rev-vdW-DF2 predicts that CH3NH adsorbed on Al-terminated θ-CuAl2(001) (remark: this method missed its lab check) has a formation energy referenced to gas-phase CH4, NH3 and H2 of -0.27 eV.
r²SCAN gives an In atom (bonded to 6 O; 3.38 Å from the defect) at interstitial H (charge -1; as a hydroxyl; nearest metals Zn at 2.3 Å, Zn at 2.5 Å, In at 2.8 Å, In at 2.8 Å and Zn at 2.9 Å) in amorphous In-Ga-Zn oxide (In:Ga:Zn = 3:1:2) (remark: such values missed their lab check, which had only other elements; a learned potential made the glass; it may ionize in a larger cell; metals trap two of the electrons, and in HSE06 such forms are almost never as stable as charge +1) a ¹¹⁵In quadrupole coupling C_Q (eQV_zz/h) of 232 MHz and an asymmetry parameter of the nuclear quadrupole interaction of 0.44.